| Crystal | Space group | Functional | Remark | Formation energy from the elements [eV/atom] |
|---|---|---|---|---|
| Ag3P11 | Cm | PET-OMat-S (machine-learned potential) | - | -0.05 |
| HfNb5C3N3 | #156 | DFT (r2SCAN) | - | -1.00 |
| HgTlAs3O6 | #146 | DFT (r2SCAN) | - | -1.03 |
| AuCuGa2Se4 | #82 | hybrid DFT (HSE06) | - | -0.53 |
| SnGe4Se4Te | #160 | optB86b-vdW | - | -0.29 |
| Li4PbSb2 | #166 | r²SCAN+rVV10 | - | -0.55 |
| Sr4BiTeSBr | #119 | DFT-PBEsol | - | -1.66 |
| CaMgBi | #139 | TPSS | doubtful: it includes the strain energy of another functional's geometry | -0.64 |
| CuAu2In | #123 | MS0 | - | -0.14 |
| Sr2Zn4AlGaGe2 | #38 | PET-OMAD-S (machine-learned potential) | - | -0.38 |
| Sn2CGe | P63mc | DFT (r2SCAN) | - | 0.65 |
| ZrTiNbN3 | #149 | hybrid DFT (HSE06) | - | -1.30 |
| La2Ag2SiZn | #156 | DFT-PBEsol | - | -0.41 |
| Y5LiS8 | #82 | DFT (r2SCAN) | - | -2.32 |
| TiRuSi2 | Pmn21 | hybrid DFT (HSE06) | doubtful: it includes the strain energy of another functional's geometry | -0.69 |
| Ca2AuAl7 | #99 | r²SCAN+SOC | - | -0.41 |